First-principles data

Compound; Symmetry; Case; Functional; Remark; Result
Mg9Si5; P63/m; electrons; r2SCAN + SOC; The undoped crystal's own electrons and holes change the coefficient by 10 μV/K or more up to 10¹⁹ per cm³ at 300 K, up to 10²⁰ at 600 K and up to 10²⁰ at 900 K, and the second set's often at heavier doping and lower temperature too. Those values hang on the gap, and on giving electrons and holes the same relaxation time. r2SCAN usually makes a gap too narrow. HSE06 gives these bands a gap of 0.17 eV; "thermoelectric power at 900 K and a carrier density of 1e+18 cm⁻³ -26 uV/K; thermoelectric power at 900 K and a carrier density of 1e+19 cm⁻³ -48 uV/K; thermoelectric power at 900 K and a carrier density of 1e+20 cm⁻³ -162 uV/K; thermoelectric power at 900 K and a carrier density of 1e+21 cm⁻³ -91 uV/K"
AgHg2AlTe4; I-42m; mobile electrons; HSE06 + SOC; -; "thermoelectric power at 900 K and a carrier density of 1e+18 cm⁻³ -321 uV/K; thermoelectric power at 900 K and a carrier density of 1e+19 cm⁻³ -163 uV/K; thermoelectric power at 900 K and a carrier density of 1e+20 cm⁻³ -100 uV/K"
Ge4TeSe3; R3m; mobile electrons; HSE06 + SOC; -; "thermoelectric power at 900 K and a carrier density of 1e+18 cm⁻³ -28 uV/K; thermoelectric power at 900 K and a carrier density of 1e+19 cm⁻³ -112 uV/K; thermoelectric power at 900 K and a carrier density of 1e+20 cm⁻³ -178 uV/K; thermoelectric power at 900 K and a carrier density of 1e+21 cm⁻³ -85 uV/K"
calcium hexafluoroplatinate(IV); R-3; mobile electrons; r2SCAN + SOC; The electrons are so heavy that they may hop rather than move in bands, which the calculation assumes; "thermoelectric power at 900 K and a carrier density of 1e+18 cm⁻³ -881 uV/K; thermoelectric power at 900 K and a carrier density of 1e+19 cm⁻³ -683 uV/K; thermoelectric power at 900 K and a carrier density of 1e+20 cm⁻³ -484 uV/K; thermoelectric power at 900 K and a carrier density of 1e+21 cm⁻³ -284 uV/K"